First-principles data

Co3NiB2 [Fmm2] was studied in GGA-PBEsol, where its density equals 8.511 g/cm³, its mean distance to the nearest neighbour equals 2.095 Å, its lattice constant a equals 4.135 Å, its lattice constant b equals 6.979 Å, its lattice constant c equals 6.953 Å and its mean distance from Co to its 15 nearest neighbours equals 2.429 Å. Within GGA-PBEsol, a L12 AuPd3(111) slab [Pm-3m] (11.3-Å-thick slab) is found to have a mean distance to the nearest neighbour of 2.763 Å, a distance between the film's outermost nuclei of 9.186 Å and a shortest distance between two atoms of 2.758 Å. Al3InAsSb3 [R3m] was studied in PET-OMat-S (machine-learned potential), where its shear modulus (Hill average) equals 26.80 GPa, its Young's modulus (Hill average) equals 68.00 GPa, its highest zone-centre vibration of the computed cell equals 319.0 cm⁻¹, its energy of mixing from In4AsSb3 and Al4AsSb3 in the P-43m structure equals 9.883 meV/atom, its Poisson's ratio (Hill average) equals 0.269 and its Vickers hardness (empirical estimate) equals 4.047 GPa. InGa3Te4 [I-42m] was studied in MACE-MPA-0 (machine-learned potential), where its energy of formation equals -0.26 eV/atom. Within PET-OMAD-S (machine-learned potential), CuAl3 [P-3m1] is found to have a volume of 14.7 Å³/atom. Within GGA-PBE, a sheet of LaOBiSeS is found to have an electron affinity of 4.31 eV. A neutral niobium-on-tantalum antisite defect (NbTa) in TaNb2N3 [P-6m2] (24-atom supercell) was studied in r2SCAN meta-GGA, where its mean outward shift of the defect site's first shell of neighbours equals 0.013 Å and its largest shift of a host atom equals 0.014 Å. Within GGA-PBEsol, a WGeSi(001) slab [C2/m] (12.1-Å-thick slab) is found to have a density of states within about 0.2 eV of the Fermi level of 0.429 states/eV per atom. Within GGA-PBEsol, a tin substitutional on gallium (SnGa) in zinc blende GaN (substituted fraction x = 1/16) is found to have a substitution energy of 2.73 eV. Within HSE06@PBE, the (11-20) surface of 2H-LiNbS2 [P63/mmc] (6.7 Å film) is found to have an ionization energy of 4.08 eV. LiAgTaNbO6 [C2] was studied in SevenNet-0 (machine-learned potential) (remark: doubtful: the cell and its end members may not have kept one structure), where its energy of mixing from Li2TaNbO6 and Ag2TaNbO6 in the C2 structure equals 24.70 meV/atom. A 2D sheet of CdI2-type HfS2 (4L) was studied in HSE06 hybrid DFT, where its ionization energy equals 6.86 eV.